Calculated properties

When a 6-atom platinum cluster supported on monolayer PtSe<sub>2</sub> in the 1T phase (lowest-lying isomer found, unreacted with the support) is calculated with rev-vdW-DF2 (remark: the same calculation in r2SCAN+rVV10 missed its lab check; rests on an intact structure that is metastable against reacting with the surface), the E<sub>b</sub> = [n E<sub>adatom</sub>/slab − E<sub>cluster</sub>/slab − (n − 1) E<sub>slab</sub>]/n is 1.04 eV, the ΔE for detaching one adatom to infinite separation on the surface is 1.61 eV, the formation energy per metal atom (reference: bulk metal) is 1.64 eV, the fragmentation energy, N → 4 + 2 atoms, both fragments adsorbed is 2.44 eV and the fragmentation energy, N → 3 + 3 atoms, both fragments adsorbed is 2.82 eV.